Simulation summary

Compound & Space group & Case & Method & Remark & Result \\
\hline
niobium carbide (NbC) & Fm-3m & zirconium impurity atoms dissolved, rich limits set by the pure elements or spontaneous vacancies, ignoring other compounds & r2SCAN & this method missed its lab check; this route is in doubt & Nb-rich equilibrium activation enthalpy of diffusion via V_Nb, with its most stable site as the zero of energy 8.10 eV; equilibrium activation energy for diffusion by the Nb vacancy mechanism, relative to its most stable site (C-rich limit) 8.04 eV \\
niobium nitride (NbN) & P-6m2 & calcium impurity atoms dissolved, rich limits set by the pure elements or spontaneous vacancies, ignoring other compounds & RPBE on r2SCAN geometries & the same calculation in r2SCAN missed its lab check; a structure wasn't relaxed in its final electronic state; this route is in doubt & Nb-rich equilibrium activation enthalpy of diffusion via V_Nb, with its most stable site as the zero of energy 5.25 eV; equilibrium activation energy for diffusion by the Nb vacancy mechanism, relative to its most stable site (N-rich limit) 3.34 eV \\